{"formula": "low-density a-InGaZnO4 model with ρ = 5.53 g·cm⁻³", "case": "mean spectrum of 8 random O atoms, sample 3, generated by quenching, no defect introduced, smeared by 1 eV, energy axis anchored to the peak position measured for ZnO", "xc": "r2SCAN with half a core hole", "remark": "such values missed their lab check; a learned potential made the glass", "onset of the O K-edge absorption (where the cross-section reaches 0.25 Mb) [eV]": 531.97, "centroid of the O K-edge absorption (over 528 to 548 eV) [eV]": 538.83, "peak energy of the O K-edge absorption (1st of 2 peaks) [eV]": 535.3, "peak energy of the O K-edge absorption (2nd of 2 peaks) [eV]": 538.6}
{"formula": "CO-adsorbed α-cristobalite SiO2 (101) surface, 4.9 single silanol groups/nm²", "case": "undissociated, 0.61 molecules/nm²", "xc": "RPA+rSE@PBEsol//r2SCAN+rVV10", "remark": "the same calculation in CCSD(T)-corrected RPA+rSE missed its lab check", "adsorption energy (negative if bound) [eV]": -0.19}